Task: estimate the v2-sregTM result for a neutral La vacancy in LaYSc2O6 in Pmn21 (40-atom cell).
Answer: total spin moment per cell 2.993 Bohr magnetons and largest on-site spin moment 0.562 Bohr magnetons

Task: estimate the HSE06 result for an O-on-P substitution (OP) (site 4 of 4) in As3Nb8P5 in Amm2 (1/10 substitution) (remark: doubtful: it includes the strain energy of another functional's geometry).
Answer: energy of substitution 0.24 eV

Q: What does HSE06 give for a 2D form of CrO6Pd2 in C2/m (2 ML) (remark: doubtful)?
A: The work function Φ is 8.49 eV.

Q: What does rVV10 give for AuNbS3 in P2_1/m?
A: The volume per atom is 22.0 Å³/atom.

Q: What does HSE06+D3(BJ) give for neutral Te on the S site (TeS) (next to 3 Bi and 3 Sb) in Bi3S3SbTe3 in Cm (pure-element reservoirs, 30-atom supercell) (remark: doubtful: it includes the strain energy of another functional's geometry)?
A: The E_f is 0.35 eV.

Task: estimate the PBEsol result for In2PdSn4Sr2 in I4/mmm.
Answer: formation energy per atom -0.48 eV per atom

Task: estimate the PBEsol result for FeH3Na in P6_3/mmc.
Answer: net spin moment 0.35 Bohr magnetons per atom

Task: estimate the HSE06 result for Ga substituting for Sn in Au7AgIn2Sn2 in C2/m (1 in 4) (remark: doubtful).
Answer: density of states within about 0.4 eV of the Fermi energy 0.306 states/eV per atom

Task: estimate the HSE06 result for neutral Sc on the Ni site (ScNi) (site 2 of 2) in Ni2ScZn10 in P-1 (pure-element reservoirs, 26-atom supercell) (remark: doubtful: it includes the strain energy of another functional's geometry).
Answer: E_f 1.36 eV

Q: What does r2SCAN+D3(BJ) give for Y2STeSe in Cm (remark: doubtful)?
A: The me* is 0.65 m0.

Q: What does r2SCAN give for a neutral Rh monovacancy (VRh) in Au3Hf2Rh in P4mm (cell size N_atoms = 24)?
A: The density of states within about 0.4 eV of the Fermi energy is 0.383 states/eV per atom.

Task: estimate the AM05 result for NbO4V(001) surface in C2/m (18.7 Å thick layer) (remark: doubtful: it includes the strain energy of another functional's geometry).
Answer: surface energy 0.77 J m-2

Q: What does r2SCAN give for CuF4Na2(010) surface in P2_1/c (4.6 Å thick layer)?
A: The electron affinity χ is 3.81 eV.

Task: estimate the HSEsol result for Br4NbOTl in C2.
Answer: theoretical Eg 1.73 eV

Task: estimate the r2SCAN+SOC result for a Ti-on-Ta substitution (TiTa) in MgNi2Ta in P4/mmm (1/8 substitution).
Answer: density of states within about 0.4 eV of the Fermi energy 0.611 states/eV per atom

Task: estimate the r2SCAN result for a N-on-O substitution (NO) (next to 1 Hf and 2 Zr) in HfO8TiZr2 in C2/m (1/24 substitution).
Answer: energy of substitution 5.58 eV

Task: estimate the PBEsol result for ClGdO3Se(010) surface in Pnma (7.0 Å thick layer).
Answer: net spin moment 1.17 Bohr magnetons per atom

Task: estimate the r2SCAN result for a Sn-on-Nb substitution (SnNb) (site 5 of 5) in Co7Nb5Ta in R3m (20% Sn substitution).
Answer: spin polarization ratio near the Fermi energy -23.54 % and largest on-site spin moment 1.830 Bohr magnetons

Task: estimate the PBEsol result for LaRhGe in I41md.
Answer: bulk modulus B0 106 GPa

Q: What does rev-vdW-DF2 give for Pt3S9SeSn2 in Cm (remark: doubtful)?
A: The me* is 0.84 m0.

Q: What does r2SCAN+rVV10 give for Ca2CrNbO6(010) surface in P2_1/c (5.5 Å thick layer) (remark: not the ground state)?
A: The largest on-site spin moment is 2.327 Bohr magnetons.

Q: What does PBEsol give for C2NbTa in P4/mmm?
A: The volume per atom is 11.0 Å³/atom.

Q: What does r2SCAN give for Ca substituting for Cu in Cu2Al3 in P-3m1 (1 in 12) (remark: doubtful)?
A: The energy of substitution is 1.62 eV.

Task: estimate the optB86b-vdW result for a (110) film of MgZrPd2 (about 9 Å thick, with Sn for the outermost Mg) (remark: doubtful).
Answer: density of states within about 0.2 eV of the Fermi energy 0.749 states/eV per atom

Task: estimate the r2SCAN+SOC result for Ir4Ti4Zr5(110) surface in I4/m (22.4 Å thick layer) (remark: doubtful: it includes the strain energy of another functional's geometry).
Answer: surface energy 2.21 J m-2

Task: estimate the HSE06 result for a neutral native Sb interstitial (Sb_i) in CaSbSc in P4/nmm (pure-element reservoirs, 24-atom supercell) (remark: doubtful: it includes the strain energy of another functional's geometry).
Answer: E_f 2.50 eV

Task: estimate the SCAN result for Al3Nb2Rh in P6_3/mmc.
Answer: formation energy per atom -0.74 eV per atom

Q: What does HSE06 give for the (11-20) surface of Hf2CSb in R-3m (6.8 Å film) (remark: doubtful: it includes the strain energy of another functional's geometry)?
A: The surface energy is 1.79 J m-2.

Task: estimate the r2SCAN result for a neutral Br vacancy (next to 1 Mn and 2 V) in V2MnBr6 in C2/m (27-atom cell) (remark: not the ground state).
Answer: total spin moment per cell 34 Bohr magnetons and largest on-site spin moment 4.635 Bohr magnetons

Q: What does optB88-vdW give for the (110) surface of Sc4PdAg3 in P4/mmm (11.8 Å film) (remark: doubtful: it includes the strain energy of another functional's geometry)?
A: The surface energy is 1.30 J m-2.

Task: estimate the PET-OMat-S+D3(BJ) (machine-learned potential) result for neutral Se on the Sn site (SeSn) (site 1 of 3) in SSe7Sn3Zr in P1 (pure-element reservoirs, 24-atom supercell).
Answer: E_f 1.59 eV

Q: What does PBEsol give for the (11-20) surface of Ti3CoS6 in R-3 (8.6 Å film)?
A: The net spin moment is 0.04 Bohr magnetons per atom.